Compound  Case  Theory  Remark  Adsorption energy prior to reaction (negative values indicate binding) [eV]  Reaction energy relative to the separated reactants [eV]
bare anatase TiO2(101)  reaction SiCl4 → SiCl3* + Cl* (dissociative adsorption), 1.16 nm² cell  HSE06-D3(BJ)//r2SCAN+rVV10  not checked against measurements  -0.83  -1.78